* CdZn3O4 (space group Pmn21), Zn vacancy, site 4b at 0.25 0.34 0.5: HSE (−1/+2) transition level above the valence band 0.65 eV, (−1/+2) transition level below the conduction band 1.33 eV, (−2/−1) double acceptor level above the valence band 1.09 eV, (−2/−1) double acceptor level below the conduction band 0.90 eV
* cubic strontium titanate, oxygen interstitial: HSE (remark: further charges may be stable; The perfect crystal gains by a distortion that a defect or a carrier set off in another calculation, so it is probably unstable at 0 K, and these numbers are for the undistorted form) (−2/0) transition level above the valence band 2.21 eV, (−2/0) transition level below the conduction band 1.13 eV
* ordered AgIn0.5Al0.5O2 (space group #164), strontium atom occupying a silver lattice site: HSE (0/+1) donor level above the valence band 1.99 eV, (0/+1) donor level below the conduction band 0.06 eV
* ordered ZnGe0.5Si0.5P2 (space group #82), antimony atom occupying a germanium lattice site: r2SCAN with HSE06 band edges (0/+1) donor level above the valence band 1.51 eV, (0/+1) donor level below the conduction band 0.37 eV, (−1/0) acceptor level above the valence band 1.81 eV, (−1/0) acceptor level below the conduction band 0.07 eV